PBEsol0 gives LaBrCl2 [#6] a theoretical band gap of 5.85 eV.

HSE06@PBE predicts that TaNbO5 [#8] (-2.25% biaxial strain in (001), no Poisson relaxation) has a theoretical band gap of 4.86 eV.

DFT-PBEsol gives ordered In0.5Ga0.5P [#156] ((0001) in-plane biaxial strain of -4.5%) a theoretical band gap of 0.60 eV. Experiment gives unstrained In0.5Ga0.5P (phase not stated) a band gap of 1.86 eV (lattice-matched to GaAs; varies with ordering).

rev-vdW-DF2 predicts that HfPdSe4 [#10] (+3% biaxial strain in (100), no Poisson relaxation) has a theoretical band gap of 0.00 eV.

HSE06@PBE predicts that CaAl2HfO6 [#44] has a theoretical band gap of 6.11 eV.

DFT-PBE predicts that LuOI [P4/nmm] has a theoretical band gap of 3.14 eV.

GFN1-xTB (tight binding) predicts that SnSi4C5 [I-4m2] (-0.75% biaxial strain in the (001) plane) has a theoretical band gap of 1.79 eV.

DFT-HSE06 gives Ti3S2Se4 [P-3m1] a theoretical band gap of 0.00 eV.

HSE06@PBE gives Mo4Se3Te5 [Pm] a theoretical band gap of 1.05 eV.

DFT-PBE gives MnNbAs2 [#164] ((0001) in-plane biaxial strain of -1%) (remark: doubtful: it relaxed to a cell whose proportions differ from the given one's by over 8%) a theoretical band gap of 0.00 eV.

DFT-HSE06 predicts that ordered WS0.5Se1.5 [#156] has a theoretical band gap of 1.39 eV.

DFT-PBE predicts that Cd3ZnTe2Se2 [#6] ((001) in-plane biaxial strain of -0.75%) has a theoretical band gap of 0.47 eV.

RPBE gives PbTiGe2 [#25] (keeping the PbSiGe2 lattice) a theoretical band gap of 0.00 eV.

DFT-PBEsol predicts that ordered AgCl0.8Br0.2 [#139] has a theoretical band gap of 0.42 eV.

GLLB-SC gives ordered Ge1.5Si1.5N4 [#146] ((0001) in-plane biaxial strain of +1.5%) a theoretical band gap of 3.99 eV.

DFT-PBEsol predicts that Sr2Au2SiGe [#25] (keeping the Sr2Cu2SiGe lattice) has a theoretical band gap of 0.00 eV.